{"compound": "stack of two α-In2Se3-type In2S3 quintuple layers in the AbBcA BaCcB configuration with their tetrahedrally coordinated sides at the outer surfaces", "system": "under a vertical pressure of 4 GPa, sites lettered from the bottom, anions in capitals", "method": "rev-vdW-DF2", "remark": "not checked against measurements; a layer's own planes slip at some shifts, so it may keep its form only by symmetry", "vertical separation between the closest atomic planes of neighboring layers [Å]": 2.462, "out-of-plane potential difference (top minus bottom, in vacuum) [mV]": 26.3, "interlayer shear mode frequency in the rigid-layer approximation [1/cm]": 26.3, "interlayer breathing mode frequency in the rigid-layer approximation [1/cm]": 44.7, "interlayer electrostatic potential difference (top minus bottom, averaged over each layer's atoms) [mV]": 25.4}
{"compound": "bilayer of GaSe-type Ga2SSe (Se-Ga-Ga-S from the bottom) on GaSe in AbbA BaaB stacking", "system": "sites lettered from the bottom, anions in capitals, strained to a common lattice", "method": "optB86b-vdW", "remark": "not checked against measurements; sensitive to the choice of valence shells", "vertical separation between the closest atomic planes of neighboring layers [Å]": 3.260}